Computed values

With DFT-PBEsol, we obtain for the band of the C-Si stretch of SiH3 bonded to C (mixed with the skeletal bend at C bonded to four Si; one mode per cell) at the reacting site after the step SiH4(g) → SiH3* + H* (at the two atoms of one dimer (bare Si and bare C)) on silicon (001) (clean, 2x1 reconstruction) (supercell cross-section 2.4 nm²) (remark: another conformer than in r2SCAN+rVV10; the product may have lower forms) a band position (harmonic approximation) of 723 cm-1.
Calculations on a Hf-site vacancy in ordered Hf<sub>0.5</sub>Zr<sub>0.5</sub>O<sub>2</sub> (#7) (total magnetization (μB): 1 for q = -3, 0 for q = -4) with DFT (r2SCAN) (remark: one charge is never the lowest (negative U)) yield a mass-weighted structural difference ΔQ = (Σ m<sub>i</sub> ΔR_i²)^½ between charge states -3 and -4 of 3.29 amu^½ Å and a max. atomic displacement, -3/-4 of 0.29 Å.
Calculations on an O atom (bonded to 1 Ga and 2 Zn; 3.05 Å from the defect) at interstitial H (charge -1; as a hydroxyl; nearest metals Zn at 2.4 Å, Zn at 2.5 Å, Ga at 2.6 Å, Zn at 2.7 Å and Ga at 2.9 Å) in amorphous Ga-Zn oxide (Ga:Zn = 1:1) with DFT (r2SCAN) (remark: such values missed their lab check; a learned potential made the glass; metals trap two of the electrons) yield a NQCC C_Q for ¹⁷O of -4.62 MHz and a η<sub>Q</sub> of 0.78.
Calculations on B on the Al site paired with O on the N site in wurtzite aluminum nitride (charge 0, spin 1/2, about Cs symmetry, nucleus: Al with 4 N at 1.89 to 1.92 Å, 3.11 Å from the atom with the most spin, mean of 2 alike) with r2SCAN on HSE06 geometries yield a ²⁷Al quadrupolar coupling constant of 1.82 MHz and an integrated spin magnetization in the atom's Voronoi volume of 0.014 electrons.
With PBEsol ΔSCF on HSE06 geometries, we obtain for an added F atom (bonded to 1 Al at 1.74 Å; 0.4 Å into the amorphous SiO2 from the interface) at an O vacancy with added 2 F (charge 0; 0.2 Å into the amorphous Al2O3 from the interface) in a stack of amorphous Al<sub>2</sub>O<sub>3</sub>/amorphous SiO<sub>2</sub> heterostructure (remark: atoms' shifts narrowly missed their lab check; one small model of the interface) a F 1s core-level binding energy referenced to the a-Al<sub>2</sub>O<sub>3</sub> VBM (calibrated against one experimental line) of 682.38 eV.
With r2SCAN+rVV10, we obtain for 4H-SiC(0001), with one H on each top Si atom, after replacing 9.2 H per nm² by Cl (0.98 nm² cell) (remark: a rebuilt layer, which a real surface needn't reach; on the hexagonally stacked one of this polytype's two terraces; this method missed its lab check on level shifts) a valence band maximum of the slab's upper half relative to vacuum of -6.90 eV and an E<sub>LUMO</sub> − E<sub>vac</sub> for the upper half of the slab of -4.32 eV.
With transition-state theory with Eckart tunneling on ωB97M-V//ωB97X-D3(BJ), we obtain for the gas-phase ligand exchange SiH2I2 + Al(N(CH3)2)3 → SiH2IN(CH3)2 + Al(N(CH3)2)2I (remark: not checked against measurements; overstated, as the saddle lies below the reactants) a log10(k<sub>∞</sub>/cm³ molecule⁻¹ s⁻¹) at 100 °C of -15.0, a log10(k<sub>∞</sub>/cm³ molecule⁻¹ s⁻¹) at 200 °C of -15.1, a log10(k<sub>∞</sub>/cm³ molecule⁻¹ s⁻¹) at 300 °C of -15.2 and a log10(k<sub>∞</sub>/cm³ molecule⁻¹ s⁻¹) at 400 °C of -15.3.
Calculations on F on O's site next to Sr on Zr's site in monoclinic ZrO2 (P21/c) (charge 0, spin 1/2, on the O site with 3 Zr at a mean 2.09 Å, about C1 symmetry, nucleus: O with 2 Zr at 2.05 to 2.12 Å, 1 O at 2.09 Å and 1 Sr at 2.38 Å, with the most spin) with hybrid DFT (HSE06) (remark: this charge is never the stable one) yield a Fermi contact hyperfine coupling a<sub>iso</sub> of ¹⁷O of -55.3 MHz, an anisotropic ¹⁷O hyperfine coupling constant b (A∥ = a + 2b) of -90.2 MHz, a nuclear quadrupole coupling constant of ¹⁷O of -9.14 MHz, a quadrupolar asymmetry parameter η<sub>Q</sub> of 0.26, an integrated spin magnetization in the atom's Voronoi volume of 0.558 electrons and a PAW-sphere s spin population of the atom of 0.011 electrons.
Calculations on an added C atom (bonded to 2 O at 1.24 to 1.30 Å and 1 Ga at 1.98 Å; 1.0 Å into the amorphous InGaZnO4 from the interface) at C on O's site with added H (charge +5; 2.7 Å into the amorphous InGaZnO4 from the interface) in a stack of amorphous Al<sub>2</sub>O<sub>3</sub>/amorphous InGaZnO<sub>4</sub> heterostructure with hybrid DFT (HSE06) (remark: one small model of the interface; includes a wider rearrangement of the stack; atoms move off their sites) yield a ground-state intrinsic atomic orbital charge q<sub>IAO</sub> of C of 0.32 e.
With B3LYP-D4/C-PCM, we obtain for the first transition state in the aqueous cleavage of the Ge-N bond of GeF3-NHGe(OH)3 (a cluster model of the oxidised surface of a nitride of Ge) by H2O2 (keeping its O-O bond) (3 further explicit waters, etchant at 1 mol/L, associative path; at this point: Ge-O forms) a Ge–N_LG distance (LG: leaving group) of 1.793 Å, an imaginary frequency magnitude of 61 cm-1, a Ge-O distance (forming bond) of 3.296 Å and an angle of the bond being formed to the leaving-group bond of 64 deg.
Calculations on bulk AlAs (F-43m) in which 3.12% of the arsenic sites are occupied by germanium (impurity density 6.8×10²⁰ cm⁻³) (periodically doped with neutral impurities, r2SCAN cell parameters from before doping, excluding SOC) with TASK on r2SCAN geometries (remark: the same calculation in HSE06 missed its lab check) yield a computed doping-induced change in the separation of the host-like conduction and valence band edges of -0.173 eV.
Calculations on vanadium on the Zn site in zinc-blende ZnS (#216) with r2SCAN with HSE06 band edges (remark: less sure for a partly filled d or f shell; the host's gap may be too narrow; this method missed its lab check) yield a donor level (+1/0) above E<sub>v</sub> of 1.93 eV and a donor ionization energy (+1/0) of 1.45 eV.
Calculations on polar orthorhombic (Pca21) Hf0.5Zr0.5O2 with Sr on 3.12% of the cation sites and compensating vacancies on 1.56% of the O sites (clamped to the polar phase's (111) plane at +3% biaxial strain, in its own lowest orientation, one quasi-random Zr16Hf15SrO63 cell) with HSE06 on r2SCAN+rVV10 geometries (remark: not checked against measurements) yield a computed electronic band gap (counting any defect levels) of 5.2 eV.
With LAK on r2SCAN geometries, we obtain for an O atom (bonded to 3 In and 1 Zn; 3.26 Å from the defect) at an O vacancy with one H 2.6 Å away (charge -1; as H on metal; the missing O was bonded to 3 In; the metals nearest to the vacant site are In at 1.9 Å, In at 2.2 Å, In at 2.3 Å, In at 2.9 Å and Zn at 3.2 Å) in amorphous phase of In-Ga-Zn-O with 10:1:1 cation stoichiometry (remark: such values missed their lab check; a learned potential made the glass; it may ionize in a larger cell; metals trap two of the electrons, and in HSE06 such forms are almost never as stable as charge +1) a NQCC C_Q for ¹⁷O of -2.02 MHz.
Calculations on the band of the Ge-S stretch of SH bonded to Ge (mixed with the Ge-S stretch of S bonded to Ge and Si; 2 modes per cell) at the reacting site after the step S-H* + SiMe3(NMe2) → S-SiMe3* + HNMe2 on Ge(100)-(2×1) surface made up of H–Ge–Ge–SH dimers with all SH groups on one side of the row (supercell cross-section 1.3 nm²) with r2SCAN+rVV10 (remark: the product may have lower forms) yield a mean bond distance of the stretching bonds of 2.247 Å, a Cartesian force constant of the bonded pair projected onto the bond axis of 10.1 eV/Å² and a contribution of the assigned motion to the band of 47 %.
Calculations on a W vacancy (V_W) close to the interface between amorphous HfO<sub>2</sub> and the underlying monolayer WSe<sub>2</sub> (distance 3.2 Å from interface 1 into the WSe<sub>2</sub> monolayer, site bonded to 6 Se atoms) with r2SCAN+rVV10 (remark: one site in one model; the carrier is trapped on other atoms nearby; not converged with the cell's size; the same calculation in HSE06 missed its lab check) yield an effective Hubbard correlation energy U of the defect at charge -2 of 0.34 eV.